Simulation summary

We ran HSE06 on BLaS3 (P2_1/m) and found that its atomic volume is 22 Å³ per atom.
When Gd2B3C2 (Cmmm) is calculated with PBEsol, the atomic volume is 12 Å³ per atom.